r²SCAN gives MgCo<sub>6</sub>As<sub>3</sub>P [P-6m2] a B<sub>0</sub> of 169 GPa. r²SCAN predicts that Dy<sub>3</sub>InS<sub>6</sub> [Pnnm] has a B<sub>0</sub> of 88 GPa. r²SCAN gives CaY<sub>2</sub>Si<sub>2</sub> [P4/mbm] a B<sub>0</sub> of 70 GPa. r2SCAN+rVV10 gives Y<sub>4</sub>TeSe<sub>3</sub> [P6<sub>3</sub>/mmc] a B<sub>0</sub> of 81 GPa. r2SCAN+U predicts that FeP<sub>2</sub>O<sub>7</sub> [P2<sub>1</sub>] has a B<sub>0</sub> of 59 GPa. r²SCAN gives BaSrIn2Sn2 [P63/mmc] a B<sub>0</sub> of 35 GPa. r²SCAN gives Ta<sub>5</sub>Mo<sub>4</sub>Rh [P4/mmm] a B<sub>0</sub> of 244 GPa. r²SCAN predicts that MgPtIn [F-43m] has a B<sub>0</sub> of 93 GPa. r²SCAN predicts that CaFeNiGe<sub>2</sub> [I-4m2] has a B<sub>0</sub> of 90 GPa. r2SCAN+U predicts that Ni<sub>3</sub>O<sub>4</sub> [C2/m] has a B<sub>0</sub> of 164 GPa. r²SCAN gives DyPt8P2 [No. 12] a B<sub>0</sub> of 197 GPa. r²SCAN gives Y<sub>2</sub>Te<sub>4</sub>SO<sub>14</sub> [P-1] a B<sub>0</sub> of 53 GPa.